Within r2SCAN+rVV10, a scandium atom occupying a nickel lattice site (ScNi) in nickel orthosilicate [Fd-3m] (1 out of 16) is found to have a substitution energy of -4.40 eV.

Within MACE-MPA-0 (machine-learned potential), a tantalum atom occupying a niobium lattice site (TaNb) in Nb-Mo compound NbMo7 [P4/mmm] (1 out of 4) is found to have a substitution energy of -0.13 eV.

Within r2SCAN+D3(BJ)-ATM, Sn substituting for In (next to 3 As and 1 P) in In4Ga3P3As4 [Cm] (1 in 12) (remark: doubtful) is found to have a substitution energy of 1.02 eV.

An iridium atom occupying a silicon lattice site (IrSi) (10-fold site) in pentaniobium trisilicide [Fmmm] (1 out of 12) was studied in TM (remark: doubtful: it includes the strain energy of another functional's geometry), where its substitution energy equals 1.60 eV.

Within PBEsol, an yttrium atom occupying a strontium lattice site (YSr) in BaSr2AlO4F [I4/mcm] (1 out of 8) is found to have a substitution energy of 1.45 eV.

Within SevenNet-0 (machine-learned potential), Al substituting for Zn in CaZn [R-3m] (1 in 14) is found to have a substitution energy of -0.03 eV.

Within r²SCAN, an antimony atom occupying a bismuth lattice site (SbBi) in UBi2O6 (uranium bismuth oxide) [P-3m1] (1 out of 8) (remark: doubtful: it includes the strain energy of another functional's geometry) is found to have a substitution energy of 0.30 eV.

Within vdW-DF-C09, a tantalum atom occupying a zirconium lattice site (TaZr) (site 1 of 2) in Mg-Zr-Sn compound MgZr6Sn [P-6m2] (1 out of 18) (remark: doubtful: it includes the strain energy of another functional's geometry) is found to have a substitution energy of 0.68 eV.

Within HSE06, Ca substituting for La (next to 4 La and 12 Pt) in La3YPt8 [Cm] (1 in 9) (remark: doubtful: it includes the strain energy of another functional's geometry) is found to have a substitution energy of 0.38 eV.

Within PET-OMat-S (machine-learned potential), a barium atom occupying a potassium lattice site (BaK) in KNaRu2O6 (potassium sodium ruthenium oxide) [C2/c] (1 out of 4) (remark: not the ground state) is found to have a substitution energy of -2.17 eV.

A selenium atom occupying a tin lattice site (SeSn) in Cu2SnTe3 (copper tin telluride) [Cm] (1 out of 5) was studied in r²SCAN, where its substitution energy equals 1.38 eV.

A phosphorus atom occupying an oxygen lattice site (PO) in Eu2OI2 [Ibam] (1 out of 6) was studied in SOGGA11 (remark: doubtful: it includes the strain energy of another functional's geometry), where its substitution energy equals 2.80 eV.

Cd substituting for In (site 2 of 3) in Ag2In5 [I4/mmm] (1 in 25) was studied in PBEsol, where its substitution energy equals 0.00 eV.

Within r²SCAN, a cadmium atom occupying an indium lattice site (CdIn) in Y-Co-In compound Y3Co3In [Cmcm] (1 out of 6) is found to have a substitution energy of 0.63 eV.

Within PBEsol, Ir substituting for Hf in Co2HfSi2 [I4/mmm] (1 in 5) is found to have a substitution energy of 3.45 eV.

Within OFR2, a tin atom occupying a silicon lattice site (SnSi) in Zn2GeSiP4 [I-4] (1 out of 4) (remark: doubtful: it includes the strain energy of another functional's geometry) is found to have a substitution energy of 0.68 eV.

Within r²SCAN, a carbon atom occupying an oxygen lattice site (C_O) (next to 2 V) in cubic hafnium pyrovanadate [Pa-3] (1 out of 28) is found to have a substitution energy of 7.53 eV.

Within PBEsol, a nitrogen atom occupying a carbon lattice site (NC) (next to 3 Hf and 3 W) in Hf2Nb2WC5 (hafnium niobium tungsten carbide) [R3m] (1 out of 20) is found to have a substitution energy of -1.32 eV.

A manganese atom occupying a tantalum lattice site (Mn_Ta) in C15 TaV2 [Fd-3m] (1 out of 8) was studied in PBEsol, where its substitution energy equals 0.85 eV.

S substituting for Te in a sheet of WTe2 (1 in 24) was studied in r²SCAN, where its substitution energy equals -1.15 eV.

Within HSE06, a palladium atom occupying a platinum lattice site (PdPt) (site 4 of 5) in Pt-Cu compound Pt5Cu3 [P1] (1 out of 15) (remark: doubtful: it includes the strain energy of another functional's geometry) is found to have a substitution energy of 0.03 eV.

Within HSE06, a substitutional copper impurity (CuTi) in alpha-titanium (1 out of 36) is found to have a substitution energy of 0.39 eV.

Within r²SCAN, an aluminum atom occupying a cadmium lattice site (AlCd) in CdZn3S3Se [Pma2] (1 out of 4) (remark: doubtful) is found to have a substitution energy of 0.63 eV.

Within r2SCAN-L, Zn substituting for Si in alpha-cristobalite SiO2 [P41212] (1 in 8) (remark: doubtful: it includes the strain energy of another functional's geometry) is found to have a substitution energy of 8.81 eV.